Q: What does DFT (r2SCAN) give for SrCoNi3O8 (R-3m, no. 166)?
A: The net spin moment is 0.08 μB/atom.

Task: estimate the DFT (r2SCAN) result for GdSn3 (P4/mmm, no. 123) (-1% strain applied along the [110] axis).
Answer: net spin moment 0.00 μB/atom

Q: What does BEEF-vdW give for FeCoNi3 (R3m, no. 160)?
A: The net spin moment is 1.22 μB/atom.

Task: estimate the HSEsol result for Cs2MoI3Br3 (P-3m1) (-2% biaxial strain in the (0001) plane).
Answer: net spin moment 0.22 μB/atom

Task: estimate the DFT (r2SCAN) result for Fe5Co2Ni5 (C2/m) (+3.38% shear strain between [010] and [001]).
Answer: net spin moment 1.79 μB/atom

Task: estimate the DFT (LDA) result for NbNi7 (Fm-3m) (on the lattice of NbRh7).
Answer: net spin moment 0.24 μB/atom

Q: What does DFT (r2SCAN) give for ZrNbV2N4 (P4/mmm, no. 123)?
A: The net spin moment is 0.50 μB/atom.

Q: What does DFT-PBEsol give for MnFeCo3Ni3 (Cccm, no. 66) ((001) plane strained biaxially by -2%)?
A: The net spin moment is 1.34 μB/atom.

Task: estimate the AM05+SOC result for TiMn4In (F-43m) (remark: doubtful).
Answer: net spin moment 1.49 μB/atom

Task: estimate the DFT (r2SCAN) result for Mn2NiGe (P4/mmm, no. 123).
Answer: net spin moment 1.95 μB/atom

Q: What does DFT-PBEsol give for CrPtPdNi (P2/m, no. 10) ((010) plane strained biaxially by +0.8%)?
A: The net spin moment is 0.00 μB/atom.

Q: What does rVV10 give for BiCrI6 (C2, no. 5)?
A: The net spin moment is 0.38 μB/atom.

Task: estimate the HISS result for MgLi5Mn3Ni3 (Imm2, no. 44).
Answer: net spin moment 1.16 μB/atom

Task: estimate the DFT-PBEsol result for KUCuS3 (Cmcm) (+1.5% uniaxial strain along [001], other dimensions held).
Answer: net spin moment 0.33 μB/atom

Task: estimate the DFT (r2SCAN) result for Cu2GaTiS4 (I-4, no. 82).
Answer: net spin moment 0.12 μB/atom

Q: What does vdW-DF-cx give for Fe4PtPd3 (P4/mmm, no. 123)?
A: The net spin moment is 1.63 μB/atom.

Q: What does DFT-PBEsol give for MnAs2O6 (P-31m) (spins parallel)?
A: The net spin moment is 0.56 μB/atom.

Q: What does DFT-PBEsol give for Cr3Al4In4 (Cm) (remark: not the ground state)?
A: The net spin moment is 0.56 μB/atom.

Task: estimate the DFT-PBEsol result for NpSi3 (P4/mmm) (+0.8% biaxial strain in the (001) plane).
Answer: net spin moment 0.00 μB/atom

In the lab, MnCoP (Pnma) shows a saturation moment per atom of 1 μB (approximate).
Q: What does DFT-PBEsol give for MnCoP (P-62m)?
A: The net spin moment is 0.97 μB/atom.

Task: estimate the DFT-PBEsol result for BaAg2MnS4 (I222, no. 23).
Answer: net spin moment 0.39 μB/atom

Q: What does vdW-DF2 give for Ti3CrCN (Amm2, no. 38) (keeping the Ti3MoCN lattice)?
A: The net spin moment is 0.08 μB/atom.

Task: estimate the DFT (r2SCAN) result for Fe2Co5Ni (I4/mmm, no. 139) (uniaxial ε_[001] = -3%, ε_⊥ = 0).
Answer: net spin moment 1.89 μB/atom

Q: What does hybrid DFT (HSE06) give for MnAl6Ge2 (P-62m) (on the lattice of MnAl6Sn2)?
A: The net spin moment is 0.18 μB/atom.

Task: estimate the PBEsol0 result for RuAgF6 (R-3) (+2.4% uniaxial strain along [0001], other dimensions held).
Answer: net spin moment 0.38 μB/atom

Task: estimate the DFT (LDA) result for TaFe4Cd (F-43m, no. 216).
Answer: net spin moment 0.86 μB/atom

Q: What does DFT-PBEsol give for M-GdNbO4 ((001) plane strained biaxially by +3%)?
A: The net spin moment is 1.17 μB/atom.

Task: estimate the PBEsol+SOC result for ZrFeH (Pmma, no. 51).
Answer: net spin moment 0.32 μB/atom

Task: estimate the DFT-PBEsol result for Mn2Cu9Sb (P4/mmm, no. 123).
Answer: net spin moment 0.69 μB/atom

Q: What does DFT-PBEsol give for Ni2PtMn (Pmmm, no. 47)?
A: The net spin moment is 0.00 μB/atom.

Task: estimate the DFT (r2SCAN) result for Co3Pd (Imm2).
Answer: net spin moment 1.47 μB/atom

Q: What does DFT (LDA) give for Li4CrFe3O8 (P2/m, no. 10) ((001) plane strained biaxially by -2.4%) (remark: doubtful)?
A: The net spin moment is 0.61 μB/atom.